First-principles data

We ran GGA-PBEsol on the SrMn₂As₂ (112̄0) surface in P3̄m1 (5.9-Å-thick slab) (remark: not the ground state) and found that its work function Φ is 3.24 eV. When the ordered TiSi₀.₅Ge₁.₅ (100) surface in C2 (8.7-Å-thick slab) is calculated with rev-vdW-DF2, the work function Φ is 4.47 eV. When the CoAg₂Cu (110) surface in P4mm (3.8-Å-thick slab) is calculated with GGA-PBE, the work function Φ is 4.55 eV. We ran r²SCAN on the (100) surface of TiMo in Cmmm (11.1 Å film) and found that its work function Φ is 3.65 eV.